crystal & symmetry & case & theory & remark & result \\
\hline
Li2GeSSe2 & Imm2 & - & GGA-PBEsol & - & lowest optical phonon frequency at Γ (imaginary shown as negative) 29.78 cm⁻¹ \\
Sc$_6$YInO$_{12}$ & R$\bar{3}$, #148 & fixed Sc$_6$YGaO$_{12}$ cell & r²SCAN & - & lowest optical phonon frequency at Γ (imaginary shown as negative) 107.5 cm⁻¹ \\
B19 TiPt & Pmma, #51 & +3.38% [100]/[010] shear strain & GGA-PBEsol & - & lowest optical phonon frequency at Γ (imaginary shown as negative) 70.84 cm⁻¹ \\
VCu$_2$Zn & P4/mmm, #123 & - & MACE-MPA-0 (machine-learned potential) & - & lowest optical phonon frequency at Γ (imaginary shown as negative) 110.5 cm⁻¹ \\
SrBaTi$_2$N$_4$ & P4mm, #99 & - & GGA-PBEsol & - & lowest optical phonon frequency at Γ (imaginary shown as negative) 95.18 cm⁻¹ \\
HfPtNiCu & F$\bar{4}$3m, #216 & - & PET-OMat-S (machine-learned potential) & - & lowest optical phonon frequency at Γ (imaginary shown as negative) 114.1 cm⁻¹ \\
LaAg$_2$Al$_2$ & I4/mmm, #139 & - & HSE & - & lowest optical phonon frequency at Γ (imaginary shown as negative) 59.98 cm⁻¹ \\
rock-salt lead selenide & Fm$\bar{3}$m, #225 & +1% biaxial (110) strain at constant perpendicular cell length & vdW-DF-cx & - & lowest optical phonon frequency at Γ (imaginary shown as negative) 51.07 cm⁻¹ \\
Cu$_2$GaAlO$_4$ & P$\bar{3}$m1, #164 & external pressure of 4 GPa & r²SCAN & - & lowest optical phonon frequency at Γ (imaginary shown as negative) 17.96 cm⁻¹; isotropic average of the lattice thermal conductivity tensor at 300 K 46.23 W m-1 K-1; in-plane (⊥ c) lattice thermal conductivity at 300 K 40.29 W m-1 K-1; c-axis lattice thermal conductivity at 300 K 58.12 W m-1 K-1; Tr(κ$_L$)/3 at 300 K with zero isotopic mass variance 47.06 W m-1 K-1 \\
ScSeF & C2/m, #12 & - & rVV10 & - & lowest optical phonon frequency at Γ (imaginary shown as negative) 85.71 cm⁻¹ \\
MoCu$_3$ & Pmmm, #47 & - & HSE & - & lowest optical phonon frequency at Γ (imaginary shown as negative) 79.71 cm⁻¹ \\
TaMoS$_3$Te & P3m1, #156 & (0001) plane strained biaxially by +2% & rVV10 & - & lowest optical phonon frequency at Γ (imaginary shown as negative) 21.84 cm⁻¹ \\
Ga5Sb3Se3 & Pmm2 & - & GGA-PBEsol & - & lowest optical phonon frequency at Γ (imaginary shown as negative) 35.71 cm⁻¹ \\
BaBi2O4 & C2/m & at 6 GPa & r2SCAN+D3(BJ) & - & lowest optical phonon frequency at Γ (imaginary shown as negative) 44.05 cm⁻¹ \\
In2Ga2AsP3 & P3m1 & - & GGA-PBEsol & - & lowest optical phonon frequency at Γ (imaginary shown as negative) 40.84 cm⁻¹ \\
calcium perrhenate & P$\bar{3}$m1, #164 & - & DFT-LDA & doubtful: it relaxed to a cell whose proportions differ from the given one's by over 8% & lowest optical phonon frequency at Γ (imaginary shown as negative) 51.17 cm⁻¹ \\
rutile germanium dioxide & P4$_2$/mnm, #136 & +4.5% [001]/[110] shear strain & B3LYP & - & lowest optical phonon frequency at Γ (imaginary shown as negative) 175.9 cm⁻¹ \\
CaHfNbIr$_2$ & I$\bar{4}$m2, #119 & - & PET-OMat-S (machine-learned potential) & - & lowest optical phonon frequency at Γ (imaginary shown as negative) 109.2 cm⁻¹ \\
La$_2$ScSbTe$_6$ & Cm, #8 & - & rVV10 & - & lowest optical phonon frequency at Γ (imaginary shown as negative) 34.91 cm⁻¹ \\
HfCrPt$_4$ & Pmmm, #47 & fixed HfMoPt$_4$ cell & PET-OMat-S (machine-learned potential) & - & lowest optical phonon frequency at Γ (imaginary shown as negative) 55.55 cm⁻¹ \\
AuGaS$_2$ & R$\bar{3}$m, #166 & - & GGA-PBEsol & - & lowest optical phonon frequency at Γ (imaginary shown as negative) 67.58 cm⁻¹; mean electronic dielectric constant ε$_∞$ 9.571; in-plane (⊥ c) lattice thermal conductivity at 300 K 3.929 W m-1 K-1; orientationally averaged refractive index in the long-wavelength limit 3.094 \\
In4AlP4Bi & Imm2 & - & r²SCAN & - & lowest optical phonon frequency at Γ (imaginary shown as negative) 23.95 cm⁻¹ \\
K$_2$CdSiSe$_4$ & I$\bar{4}$2m, #121 & - & r²SCAN & - & lowest optical phonon frequency at Γ (imaginary shown as negative) 36.26 cm⁻¹ \\
molybdenum diphosphide & Cmc2$_1$, #36 & uniaxially strained by -0.5% along [100] & r²SCAN & - & lowest optical phonon frequency at Γ (imaginary shown as negative) 217.5 cm⁻¹ \\